| Formula | System | Theory | Remark | Result |
|---|---|---|---|---|
| free-standing ZrO2 slab (parent phase: polar orthorhombic Pca21, orientation: (101), cation layers: 8) | polar axis [001], NH3-covered surfaces (1 NH3/37 Å² each) | LDA on r2SCAN+rVV10 geometries | not checked against measurements; includes the effect of the field from its faces' net charge; the bare film is only metastable; it may have no barrier to the lower form; only metastable | energy change from the bare film (per NH3 taken up, negative if favorable) -1.690 eV |
| unsupported 6-cation-layer Hf0.5Zr0.5O2 (001) slab cleaved from the tetragonal P42/nmc phase | cations ordered in alternating Hf and Zr planes, 1 HCl added to each face of the 26 Å² surface cell, Miller indices for a 3.6 × 3.6 × 5.2 Å cell | HSE06 on r2SCAN+rVV10 geometries | not checked against measurements; the film left that phase as it relaxed, and what it became depends on the search; the bare film is only metastable | energy change from the bare film (per HCl taken up, negative if favorable) -1.909 eV |
| unsupported 6-cation-layer HfO2 (001) slab cleaved from the tetragonal P42/nmc phase | 3.6 × 3.6 × 5.2 Å cell setting, surface peroxide formed by adding 2 O per face per 25 Å² cell | HSE06 on r2SCAN+rVV10 geometries | not checked against measurements; the bare film is only metastable; it may have no barrier to the lower form; only metastable | energy change from the bare film (per O added as a peroxide, taking up O2, negative if favorable) 0.558 eV; change in ionisation energy from the bare film (from the bulk band edge, mean of both faces) 0.39 eV |
| cubic GaN (110) slab model (rock salt, Fm-3m, 10 cation layers, no substrate) | 3 adsorbed H2O per face in a 2×2 cell (50 Å²) | r2SCAN+rVV10 | this method missed its lab check; the film's outer layers changed phase; the bare film is only metastable | energy change from the bare film (per H2O taken up, negative if favorable) -3.768 eV |